DFT results

1. Zn2SSe (#31): GGA-PBE theoretical largest gap near E_F 1.654 eV, theoretical E_gap (HOMO-LUMO) 1.654 eV
2. cuprite-type Ag2O (Pn-3m), neutral Ag vacancy, 48-atom cell: r2SCAN+D3(BJ)-ATM theoretical largest gap near E_F 0.357 eV, theoretical E_gap (HOMO-LUMO) 0.000 eV; vs observed: undoped Ag2O (Pn-3m): band gap = 1.35 eV (approximate)
3. GeSiO4 (#4), neutral oxygen self-interstitial (O_i), 24-site supercell: GGA-PBEsol theoretical largest gap near E_F 3.412 eV, theoretical E_gap (HOMO-LUMO) 3.412 eV
4. Ga2InN3 (#119), neutral gallium vacancy (V_Ga), 30-atom supercell, +2% in-plane biaxial strain, (001)-oriented in the ordered crystal's frame: DFT-LDA theoretical largest gap near E_F 0.365 eV, theoretical E_gap (HOMO-LUMO) 0.108 eV
5. Ba4In2S5Te2 (P4/mbm): HSE theoretical largest gap near E_F 2.903 eV, theoretical E_gap (HOMO-LUMO) 2.903 eV
6. cotunnite-type calcium hydride, scandium-for-calcium substitution (Sc_Ca), 1 in every 8 substituted: r²SCAN (remark: doubtful: the moment doesn't fit the electron count, so bands are partly filled on this k-mesh) theoretical largest gap near E_F 3.047 eV, theoretical E_gap (HOMO-LUMO) 0.000 eV
7. 4H-germanium carbide, at a (0001) biaxial strain of -2%: HSE theoretical largest gap near E_F 2.859 eV, theoretical E_gap (HOMO-LUMO) 2.859 eV
8. Ge2Si3 (C2/m), Sb substituting for Ge (next to 3 Ge and 1 Si), 1 in 12: rev-vdW-DF2 theoretical largest gap near E_F 0.348 eV, theoretical E_gap (HOMO-LUMO) 0.000 eV
9. Cs2ReCl6 (Fm-3m), neutral Re vacancy, 36-atom cell: r²SCAN theoretical largest gap near E_F 0.684 eV, theoretical E_gap (HOMO-LUMO) 0.000 eV
10. Al4ZnMgO8 (#216): HSE06@PBE theoretical largest gap near E_F 6.383 eV, theoretical E_gap (HOMO-LUMO) 6.383 eV
11. CdZnTe2 (P3m1), neutral Cd-on-Zn antisite, 36-atom cell: optB88-vdW theoretical largest gap near E_F 0.634 eV, theoretical E_gap (HOMO-LUMO) 0.634 eV
12. Ta2Ba4O9 (#176), niobium-for-tantalum substitution (Nb_Ta), 1 in every 4 substituted: HSEsol theoretical largest gap near E_F 5.446 eV, theoretical E_gap (HOMO-LUMO) 5.446 eV